DFT results

PBEsol gives zinc-blende ZnS (space group F-43m) (+2% uniaxial strain along [110], other dimensions held) a hole effective mass (harmonic mean over directions) of 0.355 mₑ and a strain energy per atom of 2.257 meV atom⁻¹. When unstrained ZnS (zincblende, F-43m) is measured, the hole mass is 0.59 m_e (300 K).
PBE gives CsCl-type CsBr (space group Pm-3m) (at 4 GPa) a hole effective mass (harmonic mean over directions) of 0.921 mₑ, a polycrystalline shear modulus in the Voigt-Reuss-Hill approximation of 14.96 GPa, a Hill Young's modulus EH of 38.55 GPa, an elastic stiffness c11 of 47.02 GPa and an elastic stiffness c12 of 22.03 GPa. Measurements on CsBr (CsCl type, Pm-3m) at ambient pressure find a C11 of 30.63 GPa (single crystal, 298 K). Measurements on CsBr (Pm-3m) at ambient pressure find a C12 of 7.8 GPa (300 K). Measurements on CsBr (cubic, Pm-3m) at ambient pressure find a shear modulus of 8.8 GPa (293 K, polycrystal average from single-crystal data) and a Young's modulus of 23 GPa (polycrystal, 293 K).
PBE predicts that InYN₂ (space group R3̄m, No. 166) (remark: doubtful) has a hole effective mass (harmonic mean over directions) of 0.428 mₑ.
PBEsol gives ordered Mg₀.₇₅Cd₀.₂₅Te (space group Cm, No. 8) a hole effective mass (harmonic mean over directions) of 0.358 mₑ, a polycrystalline shear modulus in the Voigt-Reuss-Hill approximation of 11.60 GPa, a Hill Young's modulus EH of 31.54 GPa, a highest Γ-point phonon frequency of the simulation cell of 274.6 cm-1, a formation energy referenced to the P63mc phases of CdTe and MgTe of 1.839 meV atom⁻¹ and a Poisson's ratio νH in the Hill approximation of 0.360.
PBE predicts that ordered Mg₀.₅Zn₀.₅Se (space group R3̄m, No. 166) (remark: doubtful) has a hole effective mass (harmonic mean over directions) of 0.546 mₑ.
r²SCAN gives 6H-SiC (-1.5% uniaxial strain along [0001]) a hole effective mass (harmonic mean over directions) of 0.501 mₑ, a strain energy per atom of 4.382 meV atom⁻¹ and a uniaxial stress σ (positive in tension) of -8.810 GPa. As measured, SiC (6H, P63mc) has a hole mass of 1 m_e (p-type, Hall measurements).
LDA predicts that rock-salt SrO (space group Fm3̄m, No. 225) (+0.75% biaxial strain in the (001) plane) has a hole effective mass (harmonic mean over directions) of 0.788 mₑ, a strain energy per atom of 1.193 meV atom⁻¹ and an avg. in-plane stress (+ = tension) of 1.695 GPa.
PBEsol gives zinc-blende GaN (space group F-43m) a hole effective mass (harmonic mean over directions) of 0.353 mₑ and a highest Γ-point phonon frequency of the simulation cell of 668.7 cm-1. When GaN (zincblende, wurtzite) is measured, the hole mass is 0.6 m_e (300 K).
PBE+D3 gives wurtzite BP (space group P6₃mc, No. 186) (at 4 GPa) a hole effective mass (harmonic mean over directions) of 0.372 mₑ.
WC gives AlInScN₃ (space group P3m1, No. 156) (remark: doubtful) a hole effective mass (harmonic mean over directions) of 0.711 mₑ.
PBEsol gives antifluorite K₂Te (-2% biaxial strain in the (001) plane) (remark: doubtful) a hole effective mass (harmonic mean over directions) of 4.845 mₑ.
LDA predicts that ordered Sc₀.₅Al₀.₅N (space group P4/mmm, No. 123) (+1.2% uniaxial strain along [110]) has a hole effective mass (harmonic mean over directions) of 0.256 mₑ, a strain energy per atom of 1.588 meV atom⁻¹ and a uniaxial stress σ (positive in tension) of 4.297 GPa.